Calculated properties

crystal & space group & system & method & remark & result \\
\hline
single Rh atom on freestanding pristine monolayer MoSe$_2$ in the 1H phase & - & transition-state structure for through-plane migration across the sheet & r2SCAN+rVV10 & - & energy cost of deforming the sheet 5.40 eV \\
InGaZnO$_4$ in the amorphous phase & - & In atom (bonded to 5 O; 3.58 Å from the defect) at interstitial H (charge +1; as a hydroxyl; nearest metals Ga at 2.4 Å, Ga at 2.7 Å, Zn at 2.7 Å, Ga at 2.8 Å and Ga at 3.2 Å) & LAK on r2SCAN geometries & such values missed their lab check, which had only other elements; a learned potential made the glass; includes a lasting rearrangement of the glass & ¹¹⁵In quadrupolar coupling constant C_Q -211 MHz \\
F-terminated α-Al$_2$O$_3$(0001) (10.2 F/nm²) & - & reaction Al* + 3 F* + 3 HI(g) → Al vacancy + AlI3(g) + 3 HF(g) at a top Al atom (originally bonded to 3 F and 3 O), after surface restructuring, in a cell of 1.37 nm² & RPBE//r2SCAN+rVV10 & r2SCAN+rVV10 missed its lab check on which materials etch; the starting site has a lower form; the surface has many rebuilt forms, and lower ones may exist & overall reaction energy per atom removed 3.67 eV \\
cubic Ir & #225 & coherent twin interface on the (111) plane, 2% biaxial compressive strain in the plane & DFT (r2SCAN) & not checked against measurements & fault energy per unit area 210 mJ/m² \\
SiHCl3 adsorbed on Si-terminated tetragonal WSi2(112) & - & - & detailed balance with unit sticking on optB88-vdW//rev-vdW-DF2 & the same calculation in rev-vdW-DF2 missed its lab check on binding energies & base-10 logarithm of the desorption rate constant in s⁻¹ at 200 °C 11.2; base-10 logarithm of the desorption rate constant in s⁻¹ at 300 °C 11.9; base-10 logarithm of the desorption rate constant in s⁻¹ at 400 °C 12.4 \\
two-atom system of uncharged Re and Hg in free space & - & most stable electronic state found, plus sign indicates excess positive charge on the Hg side & scalar-relativistic r2SCAN & - & electric dipole moment μ(r = 2.8 Å) 0.81 D \\
bare Si(100)-p(2×2) surface with asymmetric dimers & - & one impact of a neutral 25 eV Ar atom, θ$_i$ = 0° from the normal, aim point 0.1 Å off the topmost Si, impact parameter b = 0.10 Å (top Si) and 1.82 Å (Si, 1.4 Å deep), T$_{slab}$ = 0 K & r2SCAN+rVV10 on r2SCAN geometries & not checked against measurements; one trajectory, not a mean & residual energy change ΔE (relaxed slab and departed species at rest minus unperturbed slab and free projectile) 3.23 eV \\
F at the Mo(110)/TiN(111) coincidence interface with N-terminated TiN & - & area per solute 0.98 nm², supercell with 14:13 surface cells, rotation angle 0.8°, in-plane strains in TiN of 0.2% and -2.7% & RPBE & the same calculation in r2SCAN missed its lab check; an idealized interface, with no sites tried inside the TiN; the fracture surfaces are metastable & Rice-Wang change in work of separation per solute atom, solute on the Mo fracture surface (negative if embrittling) -3.41 eV \\
Si(CH3)3N(CH3)2(ads) on clean Pd(111) & - & 0.95 intact molecules per nm² & r2SCAN+rVV10 & - & slab deformation energy 0.08 eV; energy cost of distorting the adsorbate from its free geometry to its adsorbed geometry 0.25 eV; E$_{int}$ between the deformed adsorbate and surface -1.86 eV; E$_{ads}$,nl (nonlocal dispersion part of the adsorption energy) -0.73 eV \\
bare Ru(0001) versus amorphous SiO2 with 4.1 OH per nm² & - & initial uptake of (1-ethyl-1,4-cyclohexadiene)(ethylbenzene)ruthenium after the inhibitor trimethoxy(propyl)silane (100 Pa; a layer with a one-molecule gap in each cell wherever it stays), precursor at 10 Pa & transition-state theory on optB88-vdW//r2SCAN+rVV10 (no better than guessing on published processes) & r2SCAN+rVV10 missed its lab check on sticking probabilities; first steps on ideal surfaces, not a film's selectivity; one patch of a glass that a learned potential made; the reference surface relaxed to a lower form; the slab has a lower form; this approach missed its lab check on selectivity; uptake on Ru(0001) may be too high; uptake on SiO2 is rough & log10 of the ratio of the uptake rate on Ru(0001) to that on SiO$_2$ at 150 °C 0.9 \\
two-atom system of uncharged Mn and Cd in free space & - & classical trajectories on the repulsive branch of the lowest potential curve found, at the stated c.m. energy & scalar-relativistic r2SCAN & not checked against measurements & σ$_{MT}$(E = 100 eV) 4.34 Å²; σ$_{MT}$(E = 300 eV) 2.61 Å²; σ$_{MT}$(E = 1000 eV) 1.41 Å²; σ$_{MT}$(E = 3000 eV) 0.753 Å² \\
Cu(100), with half a layer of Cl in fourfold hollows (c(2×2)) & - & recoil ejection of Cl from the surface, T = 0 K, cell area A = 1.01 nm², E$_{recoil}$ = 3.755 eV, outward and ⊥ surface, outermost Cl bound to 4 substrate Cu atoms, single trajectory & r2SCAN molecular dynamics & the fragment may still share charge with the slab where its flight was stopped & upward displacement of the Cl atom at 13.28 fs 0.58 Å; upward displacement of the Cl atom at 24.74 fs 1.03 Å; upward displacement of the Cl atom at 40.91 fs 1.56 Å; upward displacement of the Cl atom at 60.56 fs 2.09 Å; upward displacement of the Cl atom at 79.95 fs 2.53 Å; upward displacement of the Cl atom at 106.24 fs 3.06 Å \\
F-43m phase of SiGe with Ga-for-Ge substitution at 6.25% of the Ge positions (doping level 1.5×10²¹ cm⁻³) & - & ordered alloy supercell, periodic charge-neutral doping, pristine r2SCAN lattice constants, SOC not included & LAK on r2SCAN geometries & not checked against measurements & p/N$_A$ 1 \\
bare tungsten(110) & - & reaction Ru(EtCp)2 → C14H17Ru* + H* (by C-H scission; Ru(EtCp)2 = bis(ethylcyclopentadienyl)ruthenium) at a full inhibitor layer of butylphosphonic acid (bound by BuPO3H2 → PC4H10O3* + ½ H2; 5.4 per nm²), less one molecule per cell,, 1.48 nm² periodic slab model & rev-vdW-DF2//r2SCAN+rVV10 & not checked against measurements; the reference layer relaxed to a lower form & adsorbed-product state energy with respect to the isolated reactants 1.33 eV \\
amorphous In-Ga-Zn-O (In:Ga:Zn = 3:1:2) & - & In atom (bonded to 6 O at 2.14 to 2.38 Å), pristine structure from quench run 7 & DFT (r2SCAN) & such values missed their lab check, which had only other elements; a learned potential made the glass & ¹¹⁵In quadrupolar coupling constant C_Q -132 MHz; quadrupolar asymmetry parameter η$_Q$ 0.25 \\
one added water molecule (whole or as two hydroxyls) in amorphous In-Zn oxide (In:Zn = 5:1) & - & at a site beside a void where it rests at charge 0 as two hydroxyls, with O bonded to In at 2.17 Å, In at 2.30 Å, In at 2.34 Å, and O bonded to In at 2.17 Å, In at 2.32 Å, In at 2.58 Å & HISS & a learned potential made the glass; not checked against measurements, and a related check on crystals missed; one site in one model & E(2 OH) − E(intact molecule) -0.53 eV \\
5L-WS$_2$ in the AbA-BcB-AbA-BcB-AbA configuration & - & stacking notation starts at the bottom, capitals mark anions & DFT (LDA) & not checked against measurements & site-averaged electrostatic potential difference φ_2 − φ_1 (layers indexed bottom to top) -65.6 mV; site-averaged electrostatic potential difference φ_3 − φ_2 (layers indexed bottom to top) 76.6 mV; site-averaged electrostatic potential difference φ_4 − φ_3 (layers indexed bottom to top) -76.6 mV; site-averaged electrostatic potential difference φ_5 − φ_4 (layers indexed bottom to top) 65.6 mV \\
SiO2 on Si(111) & - & Si dangling bond (backed by three Si, a centre of the Pb family) near the interface, 1.1 Å into the Si from interface 1 & hybrid DFT (HSE06) & one site in one model; this method failed its lab check & effective correlation energy U_eff at charge state 0 0.92 eV \\
p(2×1)-O/Mo(110) (0.5 ML, threefold hollow) & - & Cl atom (in Cl2Ti; bonded to Ti, and to Mo of the surface) of reacted TiCl4 (split into Cl2Ti (on Mo and O) and 2 × Cl (on Mo)), at a coverage of 0.89/nm² & RPBE ΔSCF on r2SCAN+rVV10 geometries & not checked against measurements; other products may be lower & Cl 2p3/2 binding energy shift relative to Cl bonded to Ti in gas-phase TiCl$_4$ (work function of the adsorbate-free surface added) -2.00 eV \\
CO loss from the weakly bound gas-phase complex Ni(CO)$_2$(OH$_2$)⁻ to give Ni(CO)(OH$_2$)⁻ & - & - & ωB97M-V//ωB97X-D3(BJ) & not checked against measurements; the double hybrid and the other functionals disagree & dissociation energy at 0 K 1.36 eV \\
diamond (C) & - & Ge$_{C}$–Vac$_{C}$ center, M$_{tot}$ = 1 μ_B at q = +1, M$_{tot}$ = 2 μ_B at q = 0 & hybrid DFT (HSE06) & such energies were too low in their lab check & vertical emission energy for radiative electron capture at charge state +1 4.85 eV; vertical photoionization energy for electron emission from charge state 0 4.98 eV; E$_{em}$^vert (h⁺ capture, initial q = 0) 0.31 eV; vertical hole photoionization energy of the defect in charge state +1 0.44 eV \\
OH-terminated amorphous SiO$_2$ (4.1 OH nm⁻²) & - & reaction O-[C6H15Si]* + Hf(NMe2)4 → O-Hf(NMe2)3* + [C6H15Si]NMe2 (Hf(NMe2)4 = tetrakis(dimethylamido)hafnium) at a full inhibitor layer of butyl(dimethylamino)dimethylsilane (bound by SiMe2(nBu)(NMe2) + H* → SiC6H15* + C2H7N; 2.1 per nm²), less one molecule per cell,, 1.45 nm² periodic slab model & r2SCAN+rVV10 & an unconfirmed saddle; one patch of a glass that a learned potential made; the slab has a lower form & TS bond length of the reacting Si–N pair 2.37 Å; TS bond length of the reacting Hf–O pair 2.56 Å; TS bond length of the reacting Si–O pair 1.77 Å; TS bond length of the reacting Hf–N pair 2.23 Å \\
reaction Ta(N(CH3)2)N* + H* → TaN* + HN(CH3)2* on N-terminated ε-TaN(10-11) & - & - & RPBE//rev-vdW-DF2 & the saddle is only one stage's, and another may be higher; a lower path, on which other bonds change too, may exist; DFT didn't follow the whole path & E$_{act}$ vs. separately adsorbed reactants 2.76 eV \\
bilayer of H-MoSTe (Te-Mo-S from the bottom) on WSe2 in AbA AcA stacking & - & site letters run upward, cations lowercase and anions uppercase, layers constrained to equal in-plane lattice constants & HSE06-D3(BJ) on r2SCAN+rVV10 geometries & not checked against measurements; sensitive to the layer spacing, which this method didn't relax & total energy minus that of the AbA BaB stacking sequence 150.53 meV per unit cell \\